Re (P63/mmc), substitutional V solute on the Re site at the (0001) deformation fault (I2) by r2SCAN meta-GGA (remark: this method missed its lab check) => Δγ per 1% of sites (dilute random solution estimate) -25.0 mJ/m²